First-principles data

compound & space group & case & method & remark & result \\
\hline
a free-standing (100) film of 6 cation layers cut from polar orthorhombic (Pca21) ZrO2 & - & polar axis c, 1×2 cell, bare, doped with 1 Hf for Zr per 51 Å² cell, dopants in the outermost cation layer & r²SCAN+rVV10 & not checked against measurements; the doped film is only metastable; the k-mesh can miss a band edge & ionisation energy at the face closer to the dopants 7.56 eV; IP (far surface) 7.51 eV; EA (surface nearest the dopants) 3.61 eV; electron affinity of the far surface 3.57 eV; theoretical band-gap energy (counting any surface states) 3.9 eV \\
monoclinic HfO$_{2}$ & P2$_{1}$/c & W$_{Hf}$–O$_{i}$ pair, charge +1, spin 1/2, about C1 symmetry, nucleus: Hf with 7 O at 2.05 to 2.27 Å, 3.05 Å from the atom with the most spin & HSE06 & this charge is never the stable one; the isotropic part lacks core polarization & isotropic hyperfine coupling constant of ¹⁷⁷Hf -10.7 MHz; axial part (A∥ − A$_{iso}$)/2 of the ¹⁷⁷Hf hyperfine tensor -0.36 MHz \\
Ru at the [1$\bar{1}$0]-tilt Σ3 (112) coherent twin boundary in body-centered cubic W & - & replacing W, 1.36 solute atoms per nm² & r2SCAN & - & shortest Ru–W interatomic distance 2.68 Å; Q$_{Bader}$ of solute Ru -0.76 e; segregation-induced normal expansion of the grain boundary, relative to the undecorated boundary -0.02 Å \\
ZrO$_{2}$ (Pca2₁) doped with Sn at 6.25% of the cation sublattice & - & Zr$_{30}$Sn$_{2}$O$_{64}$ SQS (one configuration), (001) film strained biaxially by -2%, collective polarization reversal, anions crossing the cation planes, Pbcm-mediated & r²SCAN+rVV10 & - & transition-state cell volume normalised by the number of cation sites 32.55 Å³; theoretical band-gap energy (at the transition state) 4.4 eV \\
β-Si$_{3}$N$_{4}$(10$\bar{1}$0) with a mixed termination of 4.5 NH$_{2}$ nm⁻² and 4.5 NH nm⁻² & - & etch step (*N)2SiF2 + HF(g) + HF(g) → (*N)SiF3 + *NH + HF(g) (HF breaking the Si-N back bond, with a second HF as the proton's relay; once the site has reacted with 1 HF), lateral cell size: 1.32 nm² & r²SCAN+rVV10 & not checked against measurements; other bonds change too & energy of the separated products relative to the separated reactants for the best site found -1.26 eV \\
wurtzite GaN & P63mc & Al on Ga's site next to a vacancy of N, net spin 1 μB at charge +2 and 0 μB at charge +1 & DD-r²SCAN & one charge is never the lowest (negative U); the pair isn't bound at some charges & mass-weighted lattice relaxation ΔQ between the +2 and +1 charge states 3.34 amu^½ Å; ΔR$_{max}$ between charge states +2 and +1 0.21 Å \\
an O vacancy in amorphous In-Y oxide (In:Y = 5:1) & - & - & HSE06 & a learned potential made the glass; not checked against measurements & inter-site standard deviation of the lowest single-step vacancy migration energy, charge +2 0.39 eV \\
diffusion of the interstitial B along the coincidence interface of Al3Sc(111) with Ti-terminated TiN(111) & - & 1:4 lattice match, 0° rotation, strains of -3.4% and -3.4% in TiN & r2SCAN & this method missed its lab check; an idealized interface & migration barrier E$_{m}$, [10$\bar{1}$] direction 1.42 eV; migration barrier E$_{m}$, [$\bar{1}$2$\bar{1}$] direction 1.42 eV; migration barrier along the easiest direction, referenced to bulk -0.32 eV; migration barrier in the easiest direction minus the bulk's, plus the segregation energy -0.77 eV \\